Computed values

When SnGe (No. 51) is calculated with optPBE-vdW (remark: doubtful: it includes the strain energy of another functional's geometry), the formation energy per atom is 0.07 eV per atom.

When the (001) face of Ti<sub>3</sub>W (No. 63) (4.4 Å film) is calculated with r2SCAN+SOC, the D(E) averaged from about 0.2 eV below to about 0.2 eV above E<sub>F</sub> is 1.480 states/eV per atom.

We ran r2SCAN+D3(BJ) on 1T-HfTe<sub>2</sub> (No. 164) and found that its cell volume per atom is 30.8 Å3/atom.

When the (110) face of Ga<sub>2</sub>V<sub>2</sub>O<sub>7</sub> (No. 12) (14.6 Å film) is calculated with SCAN+rVV10 (remark: doubtful: the gap is so narrow that the bands may be crossed or inverted), the calculated E<sub>gap</sub> is 0.14 eV.

We ran HSE06 on Hf<sub>2</sub>WCr<sub>3</sub> (No. 166) and found that its formation energy per atom is 0.49 eV per atom.

When V<sub>2</sub>Te (No. 129) is calculated with vdW-DF2, the D(E) averaged from about 0.4 eV below to about 0.4 eV above E<sub>F</sub> is 0.958 states/eV per atom.

When the point defect V<sub>Ir</sub><sup>×</sup> in KIrS<sub>2</sub> (No. 166) (28-atom cell) is calculated with PBEsol (remark: doubtful: the moment doesn't fit the electron count, so bands are partly filled on this k-mesh), the total spin magnetic moment of the cell is 0.791 μB and the maximum atom-resolved spin moment is 0.051 μB.

When Ca<sub>2</sub>SiTe<sub>4</sub> (No. 65) is calculated with HSE06, the D(E) averaged from about 0.4 eV below to about 0.4 eV above E<sub>F</sub> is 0.119 states/eV per atom.

When a two-dimensional crystal of Cu<sub>2</sub>MoBr<sub>6</sub> (No. 148) (2 layers) is calculated with TM, the calculated E<sub>gap</sub> is 0.00 eV.

We ran PET-OMAD-S (machine-learned potential) on Nb<sub>6</sub>TeSe (No. 200) and found that its S-wave velocity of the polycrystalline material is 3.038 km/s and its Debye temperature Θ<sub>D</sub> from the average sound velocity is 389.8 K.

We ran r2SCAN on the point defect V<sub>Ni</sub><sup>×</sup> in ZrNbNi<sub>2</sub>Ge<sub>4</sub> (No. 99) (32-atom cell) and found that its largest atomic shift in the host crystal is 0.230 angstrom.

We ran TM on Pb substituting for Ta in HfZrTaSi6 (P2) (1 in 4) and found that its D(E) averaged from about 0.4 eV below to about 0.4 eV above E<sub>F</sub> is 0.320 states/eV per atom.

When the point defect V<sub>Nb</sub><sup>×</sup> (site 3 of 3) in Nb<sub>10</sub>Ge<sub>7</sub> (No. 162) (34-atom cell, Nb-rich) is calculated with PBEsol, the ΔE<sub>f</sub> is 1.71 eV.

We ran HSE03 on the (11-20) face of Cs<sub>5</sub>CuSb<sub>2</sub> (No. 166) (15.9 Å film) and found that its calculated min. direct gap is 0.553 eV.

We ran PBEsol on Li<sub>3</sub>As (No. 194) and found that its length of lattice vector a is 4.357 angstrom, its lattice parameter c is 7.778 angstrom, its theoretical density is 2.486 g/cm3, its avg. NN distance r<sub>NN</sub> is 2.545 angstrom and its separation of the closest pair of atoms is 2.516 angstrom. In the lab, it shows a = 4.387, c = 7.81 Å (Na3As type) and a density of 2.45 g/cm³ (X-ray density).

When the point defect V<sub>Zr</sub><sup>×</sup> in ZrCo<sub>2</sub>Zn (No. 225) (32-atom cell) is calculated with r2SCAN, the D(E) averaged from about 0.4 eV below to about 0.4 eV above E<sub>F</sub> is 0.627 states/eV per atom.